Simulation summary

r2SCAN+rVV10 gives (cyclopentadienyl)trimethoxohafnium adsorbed on a full inhibitor layer of acetic acid (bound by AcOH + OH* → C2H3O2* + H2O; 6.7 per nm²) on a-HfO2 slab with 6.7 surface OH per nm² (surface cell area 1.19 nm²) (remark: one patch of a glass that a learned potential made) a shortest distance from the molecule's Hf to an inhibitor's O of 2.26 Å, a precursor Hf height above the top non-hydrogen atom of the undisturbed layer of 1.1 Å and a net Bader charge on the adsorbed molecule of -0.04 e.